First-principles data

compound, space group, system, functional, remark, surface energy σ [J m⁻²]
(01-12)-oriented BeRu7Ti6 surface, "R-3, #148", -, r²SCAN, -, 2.99
(30-1)-oriented Ag2GaO3 surface, "C2/m, #12", -, r²SCAN, -, 0.66
CuNO3 (copper(I) nitrate), "R-3c, #167", (11-26) surface plane, r²SCAN, may be polar, 0.29
As15Te2S16Br15, P1, (10-1) surface, r2SCAN+rVV10, may be polar, 0.23
(010)-oriented Ba2Ca2H5RbS4Sr2 surface, "Ccce, #68", -, r²SCAN, -, 0.35
(0001)-oriented B4Sn2Ti3 surface, "P-3m1, #164", -, r²SCAN, -, 0.42
(100)-oriented PdRuSbTe3 surface, "P21, #4", -, r2SCAN+rVV10, -, 0.76
(0001)-oriented Hf6Na2P3Te6 surface, "P-31m, #162", -, r2SCAN+rVV10, -, 0.42
Cu3Mg2SbO6, C2/m, (33-1) surface, r²SCAN, -, 1.22
(310)-oriented AgCu4O8Zn surface, "Cm, #8", -, r²SCAN, -, 0.93
(110)-oriented BaTe4Y2 surface, "I-42d, #122", -, r2SCAN+rVV10, -, 0.55
(0001)-oriented O3SbTl surface, "P6322, #182", -, r2SCAN+rVV10, -, 0.14